G0W0@ωB97X-D3(BJ)//ωB97X-D3(BJ) run on gaseous Zn(OH)(iPr-amd), name: (N,N'-diisopropylacetamidinato)(hydroxo)zinc (remark: not checked against measurements) finished: binding energy of occupied level 26 (counted from the highest, with levels of like energy grouped) = 22.4 eV, binding energy of occupied level 27 (counted from the highest, with levels of like energy grouped) = 23.6 eV, binding energy of occupied level 28 (counted from the highest, with levels of like energy grouped) = 25.1 eV, binding energy of occupied level 29 (counted from the highest, with levels of like energy grouped) = 26.9 eV, binding energy of occupied level 30 (counted from the highest, with levels of like energy grouped) = 28.8 eV, binding energy of occupied level 31 (counted from the highest, with levels of like energy grouped) = 29.1 eV